{"formula": "Zr3B4", "sg": "Immm", "xc": "r2SCAN", "volume-normalised absorption cross-section of a small spherical particle in water over 400–700 nm [μm²/μm³]": 13, "volume-normalised absorption cross-section of a small spherical particle in water over 700–1350 nm [μm²/μm³]": 6.8}